Calculated properties

We ran ωB97M-V/SMD//B3LYP-D4 on H2PO4⁻ attack on Zn(OH)(H2O)2–OZn(OH)(H2O)2 with Zn–O bond rupture in water (molecular model of indium, gallium, zinc or tin oxides such as IGZO or ITO) (3 addl. explicit H2O, 1 M etchant, alt. path (not lowest found), ligand association at the metal first) (remark: this method missed its lab check; the metal has fewer neighbors than in many solids, so may react far more easily than its film; the metal may hold too few waters; ωB97M-V's barriers on metals are below measured ones; forms with a further bridge, which can be much lower, were left out) and found that its Gibbs free energy barrier at 25 °C (largest rise from the reactants or any preceding minimum) is 33.7 kJ/mol.
We ran PBE0-D3(BJ)/SMD//B3LYP-D4 on Ga-O bond breaking by H3PO4(aq) in Ga2O3 modeled as a Ga(OH)2(H2O)-OGa(OH)2(H2O) cluster (3 addl. explicit H2O, 1 M etchant, alt. path (not lowest found), ligand association at the metal first) (remark: this method missed its lab check; the metal has fewer neighbors than in many solids, so may react far more easily than its film; the metal may hold too few waters; ωB97M-V's barriers on metals are below measured ones; forms with a further bridge, which can be much lower, were left out) and found that its Gibbs free energy barrier at 25 °C (largest rise from the reactants or any preceding minimum) is 27.9 kJ/mol.
When the aqueous cleavage of the Si-Si bond of SiF-Si across the dimer of a nine-atom cage cut from Si(100) and capped with H (a cluster model of silicon) by F⁻ (3 further explicit waters, etchant at 1 mol/L, associative path) is calculated with ωB97M-V/SMD//B3LYP-D4 (remark: this method missed its lab check), the Gibbs free energy barrier at 25 °C (largest rise from the reactants or any preceding minimum) is 40.2 kJ/mol, the lg(k/s⁻¹) per bond from Eyring theory at 25 °C and c(etchant) = 1 mol/L is 5.8 and the base-10 logarithm of the second-order rate constant per bond in L/(mol·s) from the Eyring equation at 25 °C and infinite dilution is 5.8.
When the reaction in which HF2⁻ cleaves the Ta–N bond of TaO(OH)2-NHTaO(OH)2, a model fragment of an oxidised tantalum nitride surface, in an aqueous medium (3 added explicit waters, c(etchant) = 1 mol/L, via initial addition of the new group to the metal) is calculated with ωB97M-V/C-PCM//B3LYP-D4 (remark: this method missed its lab check; the metal has fewer neighbors than in many solids, so may react far more easily than its film; the metal may hold too few waters; ωB97M-V's barriers on metals are below measured ones; forms with a further bridge, which can be much lower, were left out), the Gibbs free energy barrier at 25 °C (largest rise from the reactants or any preceding minimum) is 57.8 kJ/mol and the lg(k/s⁻¹) per bond from Eyring theory at 25 °C and c(etchant) = 1 mol/L is 2.7.
When the rupture of the silicon-silicon dimer bond of SiH-Si by the aqueous HF2⁻ anion in a model silicon cluster (a nine-atom cage taken from Si(100) and passivated with hydrogen) (associative attack at 1 molar etchant, with 3 more water molecules included explicitly) is calculated with LC-ωPBE-D3(BJ)/SMD//B3LYP-D4 (remark: this method missed its lab check), the Gibbs free energy barrier at 25 °C (largest rise from the reactants or any preceding minimum) is 96.7 kJ/mol and the lg(k/s⁻¹) per bond from Eyring theory at 25 °C and c(etchant) = 1 mol/L is -4.1.
We ran LC-ωPBE-D3(BJ)/SMD//B3LYP-D4 on aqueous Si-C bond breaking with water as the reactant (Si(OH)3-CH2CH2SiH3 cluster for SiC or SiCO) (3 further explicit waters, in pure water, an alternative to the lowest path found, dissociative path) (remark: this method missed its lab check) and found that its Gibbs free energy barrier at 25 °C (largest rise from the reactants or any preceding minimum) is 208.2 kJ/mol.
When the aqueous cleavage of the Si-C bond of Si(OH)3-C2H5 (a cluster model of a low-k film, as made or after a plasma) by water (3 further explicit waters, in pure water, dissociative path) is calculated with ωB97M-V/SMD//B3LYP-D4 (remark: this method missed its lab check), the Gibbs free energy barrier at 25 °C (largest rise from the reactants or any preceding minimum) is 205.5 kJ/mol and the common logarithm of the transition-state theory (TST) rate per bond per second in pure water at 25 °C is -23.2.
When the Si–Ge bond-breaking reaction of water with Si(GeH3)(OH)2-GeH3 (a cluster mimicking SiGe) promoted by F⁻(aq) (3 extra explicit H2O, [etchant] = 1 M, direct route, no adduct) is calculated with ωB97M-V/C-PCM//B3LYP-D4 (remark: this method missed its lab check; ωB97M-V's barriers for Ge and SiGe are far above those from measured etch rates), the Gibbs free energy barrier at 25 °C (largest rise from the reactants or any preceding minimum) is 50.8 kJ/mol and the lg(k/s⁻¹) per bond from Eyring theory at 25 °C and c(etchant) = 1 mol/L is 3.9.